First-principles data

Q: What does r2SCAN give for TaNbFe in I4mm?
A: The unscreened Drude plasma energy is 4.75 eV, the smallest principal Drude plasma energy ħω_p is 4.17 eV, the lowest bulk plasmon energy is 20.52 eV, the −Re(ε)/Im(ε) at a wavelength of 633 nm is 0.09, the absorptance averaged over the solar spectrum in the opaque limit is 37 % and the T_lum (film thickness 10 nm) is 16 %.

Q: What does r2SCAN give for Bi2LaO6 in P-31m, trigonal?
A: The unscreened Drude plasma energy is 1.62 eV, the smallest principal Drude plasma energy ħω_p is 0.71 eV, the lowest bulk plasmon energy is 10.07 eV, the onset of interband transitions is 0.67 eV, the absorptance averaged over the solar spectrum in the opaque limit is 85 % and the T_lum (film thickness 10 nm) is 92 %.

Q: What does r2SCAN give for Tb3WB7 in Cmcm?
A: The unscreened Drude plasma energy is 1.58 eV, the smallest principal Drude plasma energy ħω_p is 1.43 eV, the lowest bulk plasmon energy is 18.88 eV, the absorptance averaged over the solar spectrum in the opaque limit is 54 %, the T_lum (film thickness 10 nm) is 31 % and the spectral width of the indefinite-permittivity range is 0.00 eV.

Task: estimate the r2SCAN result for CoRu3 in P-6m2, hexagonal.
Answer: unscreened Drude plasma energy 7.14 eV, smallest principal Drude plasma energy ħω_p 6.71 eV, lowest bulk plasmon energy 10.61 eV, −Re(ε)/Im(ε) at a wavelength of 633 nm 0.16, absorptance averaged over the solar spectrum in the opaque limit 28 % and T_lum (film thickness 10 nm) 6 %

Q: What does r2SCAN give for CoNiTaZn in F-43m, cubic?
A: The unscreened Drude plasma energy is 3.22 eV, the lowest bulk plasmon energy is 16.29 eV, the absorptance averaged over the solar spectrum in the opaque limit is 48 %, the T_lum (film thickness 10 nm) is 22 % and the average interband ε₂ between 800 and 2500 nm is 18.

Q: What does r²SCAN+rVV10 give for ordered BaRhSn0.5Si0.5 in P4mm, tetragonal?
A: The unscreened Drude plasma energy is 2.34 eV, the smallest principal Drude plasma energy ħω_p is 1.50 eV, the lowest bulk plasmon energy is 10.27 eV, the −Re(ε)/Im(ε) at a wavelength of 633 nm is 0.01, the absorptance averaged over the solar spectrum in the opaque limit is 53 % and the T_lum (film thickness 10 nm) is 41 %.

Q: What does r2SCAN give for B2HfMn2 in I4/mmm, tetragonal?
A: The unscreened Drude plasma energy is 2.36 eV, the smallest principal Drude plasma energy ħω_p is 2.18 eV, the lowest bulk plasmon energy is 20.29 eV, the absorptance averaged over the solar spectrum in the opaque limit is 46 %, the T_lum (film thickness 10 nm) is 16 % and the spectral width of the indefinite-permittivity range is 0.00 eV.

Task: estimate the r2SCAN result for AsNbZr in Pnma, orthorhombic.
Answer: unscreened Drude plasma energy 3.16 eV, smallest principal Drude plasma energy ħω_p 2.80 eV, lowest bulk plasmon energy 19.64 eV, absorptance averaged over the solar spectrum in the opaque limit 44 %, T_lum (film thickness 10 nm) 21 % and spectral width of the indefinite-permittivity range 0.00 eV

Task: estimate the r2SCAN result for RuSn2Y2 in C2/m, monoclinic.
Answer: unscreened Drude plasma energy 2.74 eV, smallest principal Drude plasma energy ħω_p 1.71 eV, lowest bulk plasmon energy 14.51 eV, absorptance averaged over the solar spectrum in the opaque limit 49 %, T_lum (film thickness 10 nm) 31 % and spectral width of the indefinite-permittivity range 0.00 eV

Task: estimate the r²SCAN+rVV10 result for PdSb4 in P2_1/c, monoclinic.
Answer: unscreened Drude plasma energy 4.10 eV, smallest principal Drude plasma energy ħω_p 3.51 eV, lowest bulk plasmon energy 15.71 eV, absorptance averaged over the solar spectrum in the opaque limit 42 %, T_lum (film thickness 10 nm) 19 % and spectral width of the indefinite-permittivity range 0.00 eV

Task: estimate the r2SCAN result for Au3GaSr2Zn4 in P-4m2, tetragonal.
Answer: unscreened Drude plasma energy 5.05 eV, smallest principal Drude plasma energy ħω_p 3.48 eV, lowest bulk plasmon energy 10.80 eV, −Re(ε)/Im(ε) at a wavelength of 633 nm 0.86, absorptance averaged over the solar spectrum in the opaque limit 27 % and T_lum (film thickness 10 nm) 25 %

Task: estimate the r2SCAN result for Ca2CuAl in Amm2.
Answer: unscreened Drude plasma energy 4.81 eV, smallest principal Drude plasma energy ħω_p 2.97 eV, lowest bulk plasmon energy 10.62 eV, −Re(ε)/Im(ε) at a wavelength of 633 nm 0.95, absorptance averaged over the solar spectrum in the opaque limit 33 % and T_lum (film thickness 10 nm) 42 %